hybrid DFT (HSE06) run on rock-salt magnesium oxide, Ag_Mg, global-minimum configuration found for each charge state (remark: not checked against measurements) finished: trap level Et − Ev (+/0) = 1.65 eV, pressure derivative of the (+1/0) level position above the valence-band maximum = 13 meV/GPa, d(EC − ET)/dp, +1/0 level = 52 meV/GPa
transition-state theory on HSE06-D3(BJ)//r2SCAN+rVV10 run on methylated a-SiO2 (SiOCH model) with 2.8 Si-CH3 and 1.4 OH per nm², reaction [CHO2]* + Ru(EtCp)2 → EtCp* + [CHO2]Ru(EtCp) (Ru(EtCp)2 = bis(ethylcyclopentadienyl)ruthenium) at a full inhibitor layer of HCOOH (bound by HCOOH + OH* → CHO2* + H2O; 1.4 per nm²), less one molecule per cell,, lateral cell area 1.45 nm², under 10 Pa of gas (remark: not checked against measurements; from a constrained structure, not a true saddle; one patch of a glass that a learned potential made; the slab may have a lower form; with estimated vibrations) finished: log10(k/s⁻¹) from the adsorbed state at 250 °C = -22.4
PBEsol ΔSCF on r2SCAN+rVV10 geometries run on adsorbate-free Rh(111), surface Rh atom (bonded to 9 Rh, and to N of the adsorbate; 0.1 Å above the adsorbate-free surface's top heavy atom; one of 2 alike) beside intact adsorbed SiH(NMe2)3, 1.01 nm⁻² coverage (remark: its lab check passed, but had no case like this; partly dissociated, with a bond stretched by over 18%; at best metastable, as a reacted form is lower) finished: Rh 3d5/2 BE (vs. EF, one-point calibration to experiment) = 307.17 eV, Rh 3d5/2 BE shift from the substrate signal = -0.05 eV
ωB97M-V/SMD//B3LYP-D4 run on oxidation of the Ge–H bond in the SiGe cluster model GeH(SiH3)2–H by HO2⁻ in water, 3 further explicit waters, etchant at 1 mol/L (remark: this method missed its lab check) finished: electronic energy of the pre-reaction complex with respect to the separated reactants = -24.0 kJ mol⁻¹, electronic energy of the product complex relative to the isolated reactants = -383.7 kJ mol⁻¹
LAK on r2SCAN geometries run on InGaZnO4 (amorphous, quench rate = 270 K/ps), O atom (of a hydroxyl; neighbours Zn at 2.05 Å (which has 4 O), Ga at 2.06 Å (5 O), In at 2.59 Å (6 O); H at 0.976 Å; 0.98 Å from the defect) at interstitial H (charge +1; as a hydroxyl; nearest metals Ga at 2.4 Å, Zn at 2.5 Å, Zn at 2.6 Å, In at 2.9 Å and Zn at 2.9 Å) (remark: such values missed their lab check; a learned potential made the glass; includes a lasting rearrangement of the glass) finished: ¹⁷O quadrupole coupling constant (C_Q) = -5.41 MHz, quadrupolar asymmetry parameter ηQ = 0.58
DFT (r2SCAN) run on amorphous In-Ga-Zn-O (In:Ga:Zn = 5:1:6), Zn atom (neighbours O at 1.95, 1.99, 2.03 and 2.05 Å; nearest metal In at 3.02 Å; 2.24 Å from the defect) at interstitial H (charge +1; as a hydroxyl; nearest metals Zn at 2.2 Å, Zn at 2.5 Å, In at 2.6 Å, In at 2.7 Å and Ga at 2.9 Å) (remark: not checked against measurements; a learned potential made the glass; without the cell's charged background, about 0.2 eV higher per unit of positive charge; with the core hole its sign may differ) finished: initial-state ΔBE(Zn 1s) vs. the Zn mean in the defect-free film = 0.36 eV, initial-state Zn 1s core-level binding energy shift relative to the same atom in the defect-free structure = 0.38 eV
DFT-PBEsol run on polar o-phase of HfO2 (Pca2₁), (001) thin film, -3% biaxial misfit strain, collective polarization reversal with O²⁻ moving across the cation layers, via space group Pbcm (remark: not checked against measurements) finished: ferroelectric switching energy barrier = 158.9 meV per formula unit, spontaneous polarization Ps (half the switched charge along c) = 66.3 μC cm⁻²
optB88-vdW//rev-vdW-DF2 run on reaction Mo(CH2CHCH2)(Cp)* → Mo(Cp)* + CH2CHCH2* on Mo(321) (remark: the same calculation in rev-vdW-DF2 missed its lab check) finished: intrinsic activation energy of the surface step, from the adsorbed reactant = 1.06 eV
ωB97X-D3(BJ) run on gaseous SnCl2Br⁺, singlet, cation of: bromodichlorotin finished: Sn–Cl interatomic distance (central atom to ligand) = 2.220 Å, Sn–Br interatomic distance = 2.350 Å, Br-Sn-Cl bond angle = 121 °, θ(Cl–Sn–Cl) = 117 °
DFT (r2SCAN) run on O solute at the Σ9(221)[1-10] STGB in fcc Cu, most stable interstitial segregation site, A = 0.77 nm² per solute atom (remark: this method missed its lab check) finished: E_seg vs. interstitial solute in bulk Cu (E_seg < 0: segregation favored) = -0.91 eV
PBE0-D3(BJ) run on gas-phase reaction InBr3 + HF → InFBr2 + HBr (remark: not checked against measurements) finished: enthalpy change of the reaction at 298 K = 78.5 kJ mol⁻¹, ΔS(298 K, 1 bar) for the reaction = 17 J/(mol K)
ωB97M-V//ωB97X-D3(BJ) run on gaseous RhOI, name: iodooxorhodium (remark: not checked against measurements; a ground state's spin is unsure) finished: adiabatic ionization potential = 9.14 eV
PBEsol ΔSCF on r2SCAN+rVV10 geometries run on clean (001) face of TiSi2 in the C54 structure, Si atom (bonded to 3 H and N, and to Si and Ti of the surface) of intact adsorbed trisilylamine, 0.64 nm⁻² coverage (remark: not checked against measurements; the thin slab distorts; the surface is metastable, as it has a lower form; at best metastable, as a reacted form is lower; a bond of the surface opens) finished: Si 2p3/2 XPS chemical shift vs. Si bonded to 3 H and N in the free SiH3(NSi2H6) molecule, corrected by adding the work function of the surface without the adsorbate = -2.68 eV
DFT (r2SCAN) run on Ga2O3 in the amorphous state, O atom (bonded to 3 Ga; 3.54 Å from the defect) at interstitial H (charge -1; as H on metal; nearest metals Ga at 1.5 Å, Ga at 2.9 Å, Ga at 2.9 Å, Ga at 3.0 Å and Ga at 3.3 Å) (remark: such values missed their lab check; a learned potential made the glass; usually not the lowest form at this charge) finished: ¹⁷O quadrupole coupling constant (C_Q) = 5.93 MHz, quadrupolar asymmetry parameter ηQ = 0.06
HSE06 on r2SCAN geometries run on amorphous In-Ga-Zn oxide (In:Ga:Zn = 3:2:1), O atom (neighbours In at 2.13 Å (which has 4 O), In at 2.25 Å (5 O), In at 2.27 Å (5 O), In at 2.39 Å (6 O), In at 2.63 Å (4 O); 3.08 Å from the defect) at an O vacancy holding one H (charge -1; as H on metal; the missing O was bonded to 2 In and 1 Zn; nearest metals In at 2.0 Å, Zn at 2.3 Å, In at 2.5 Å, Ga at 2.8 Å and Ga at 3.4 Å) (remark: such values missed their lab check; a learned potential made the glass; it may ionize in a larger cell; metals trap two of the electrons, and in HSE06 such forms are almost never as stable as charge +1; the sign means little, as η is near 1) finished: ¹⁷O quadrupole coupling constant (C_Q) = -3.21 MHz, quadrupolar asymmetry parameter ηQ = 0.99
HSE06 on r2SCAN+rVV10 geometries run on ZrO2 + 3.12 at.% Mg (cation basis), orthorhombic Pbca, antipolar, with 1.56% of O sites empty to balance the dopant charge, on a (001) polar-phase template at 0% epitaxial strain, in its own energetically favored orientation, one Zr31MgO63 quasirandom configuration (remark: not checked against measurements) finished: calculated VBM–CBM gap (counting any defect levels) = 5.22 eV
DLPNO-CCSD(T)/CBS//B3LYP-D4 plus ωB97M-V/SMD solvation run on aqueous cleavage of the Si-Si bond of SiH(OSiH3)(SiH3)-SiH3 (a cluster model of silicon's native oxide) by F⁻, 3 added explicit waters, c(etchant) = 1 mol/L, along the associative path (remark: this method missed its lab check) finished: ΔGRC relative to isolated reactants (T = 25 °C) = 24.9 kJ mol⁻¹, relative free energy ΔG of the adduct IM1 at 25 °C (separated reactants taken as zero) = 36.1 kJ mol⁻¹, ΔG of the second intermediate vs. separated reactants (bond broken, new group bound to the center, 25 °C) = 67.3 kJ mol⁻¹, relative Gibbs energy of IM3 at 25 °C (bond broken, new group bound to the center, separated reactants = 0) = 78.4 kJ mol⁻¹, ΔG(isolated reactants → H-transfer TS4) at 25 °C = 80.2 kJ mol⁻¹, product-complex free energy at 25 °C, referenced to the free reactants = -59.2 kJ mol⁻¹
transition-state theory on PBEsol with r2SCAN+rVV10's prefactor run on a single Co adatom on Ta(110) with Sn in a quarter of its top layer (remark: not checked against measurements; functionals disagree on its spin; the added element's arrangement is assumed) finished: adatom hop rate per path along the easy diffusion direction at 25 °C = 1e-10 s⁻¹, adatom hop rate per path along the easy diffusion direction at 100 °C = 3.4e-06 s⁻¹, adatom hop rate per path along the easy diffusion direction at 250 °C = 0.47 s⁻¹, adatom hop rate per path along the easy diffusion direction at 400 °C = 340 s⁻¹
harmonic transition-state theory on optB88-vdW//rev-vdW-DF2 run on reaction Ir(hfac)(CO)2* + O* → Ir(hfac)(CO)* + CO2* on Ir(111), hfac: hexafluoroacetylacetonate (remark: the same calculation in rev-vdW-DF2 missed its lab check on barriers) finished: base-10 logarithm of the per-site forward rate constant in s⁻¹ at 200 °C and unit coverages = -3.3, base-10 logarithm of the per-site forward rate constant in s⁻¹ at 300 °C and unit coverages = -0.4, base-10 logarithm of the per-site forward rate constant in s⁻¹ at 400 °C and unit coverages = 1.6, log10 of the reverse rate constant in s⁻¹ at 300 °C, per site at unit coverages = 2.0
hybrid DFT (HSE06) run on 3C-SiC (F-43m), Li on C's site (remark: a charge may not be stable) finished: trap level Et − Ev (3+/2+) = 1.35 eV, trap depth Ec − Et (3+/2+) = 0.88 eV, trap level Et − Ev (2+/+) = 1.52 eV, trap depth Ec − Et (2+/+) = 0.71 eV
ωB97M-V//PBE0-D3(BJ) run on gaseous Ga(dmap), dmap: 1-dimethylamino-2-propoxo finished: ground-state spin multiplicity (2S+1) = 1
DFT-PBEsol run on nonpolar orthorhombic Pbcn polymorph of HfO2 at cation fractions of 6.25% Y and 6.25% Nb, cell and ions relaxed to zero stress, single Hf28Y2Nb2O64 SQS cell (remark: not checked against measurements) finished: energy difference from the polar Pca2_1 phase, E − E(Pca2_1) = 59.8 meV per formula unit
scalar-relativistic LDA run on an isolated pair of neutral Cs and Hf atoms, lowest electronic state found, relative to the separate atoms (remark: not checked against measurements) finished: interatomic potential at 0.4 Å = 8430.9 eV, interatomic potential at 0.45 Å = 5810.9 eV, interatomic potential at 0.5 Å = 4140.6 eV, interatomic potential at 0.6 Å = 2258.4 eV, interatomic potential at 0.7 Å = 1288.3 eV, interatomic potential at 0.8 Å = 762.8 eV
RPBE//rev-vdW-DF2 run on surface reaction Al(CH3CH(CH2)CH3)Br2(ads) → Al(CH3CH(CH2)CH3)Br(ads) + Br(ads) on Al-terminated γ-TiAl(110) (remark: this method puts whole depositions too far uphill) finished: reaction energy with each species adsorbed separately = 0.01 eV
r2SCAN-D4//PBE0-D3(BJ) run on the gas-phase reaction NiBr2 + SiH4 → NiHBr + SiH3Br (remark: not checked against measurements; the program warned about an electronic state) finished: enthalpy change of the reaction at 298 K = 87.5 kJ mol⁻¹
PBE0-D3(BJ)//ωB97X-D3(BJ) run on the gas-phase dissociative ionization e⁻ + EtPO3H2 → CH3CHP(O)(OH)2⁺ (rearranged) + H + 2 e⁻, parent molecule: ethylphosphonic acid (remark: not checked against measurements) finished: 0 K thermochemical threshold energy = 10.50 eV
DFT (r2SCAN) run on hafnium diboride (HfB2) (P6/mmm), vacancy-assisted ruthenium migration, on the Hf sublattice, in a pair with one Hf vacancy finished: QB(Ru, TS) from Bader charge analysis = -0.11 e, m_Ru at the TS = 0.0 Bohr magnetons, relaxation volume at the saddle point = 1.2 Å3, closest Ru-B contact in the saddle-point configuration = 2.26 Å, closest Ru-Hf contact in the saddle-point configuration = 2.58 Å
r2SCAN+rVV10 run on Si DB with two Si and one O nearest neighbours near the interface of Si(001)/SiO2/HfO2:Al, 0.5 Å into the Si from interface 1, the upper (001) face of Si against SiO2, total charge 0, reaction: Si• + H2 → Si-H + H (remark: one path at one site in one model; the end is hardly a minimum; the same calculation in HSE06 missed its lab check) finished: formation energy of the final state from the neutral dangling bond and gas-phase H2 = 0.85 eV
r2SCAN on r2SCAN+rVV10 geometries run on pristine RuAl(110), Co atom (in C10H8Co; bonded to 10 C, and to Ru of the surface) of reacted CoCp2 (split into C10H8Co (on Ru) and 2 × H (on Ru)), 1.00 nm⁻² coverage (remark: other products may be lower) finished: Bader charge on Co in the ground state = 0.69 e, final-state partial charge on Co from Bader analysis, including the charge of the core hole = 0.54 e, increase in the adsorbate's Bader electron population with the core hole (an overestimate of the charge transfer) = 1.00
PBE0-D3(BJ) run on the gas-phase reaction GeI3 → GeI2 + I finished: d(Ge-I) to the leaving ligand in the reactant = 2.536 Å, total Wiberg-Mayer bond order to the leaving ligand = 1.02, relaxed force constant of the bond that breaks = 142 N/m, sum of Bader atomic charges over the leaving ligand in the reactant = -0.28 e, unrelaxed electronic dissociation energy = 147 kJ mol⁻¹
r2SCAN-D4//ωB97X-D3(BJ) (ωB97X-V for some structures) run on reactant complex of the gas-phase ligand exchange Ni(tmeda)Cl2 + Si2H6 → NiH(tmeda)Cl + SiH3SiH2Cl, triplet; tmeda: tetramethylethylenediamine (remark: not checked against measurements) finished: enthalpy at 298 K with respect to the infinitely separated reactants = -20.1 kJ mol⁻¹
RPBE run on one adsorbed Ru atom on an Ti(0001) substrate (remark: the same calculation in r2SCAN+rVV10 missed its lab check on barriers) finished: hopping diffusion barrier E_hop along the lowest-barrier direction = 0.263 eV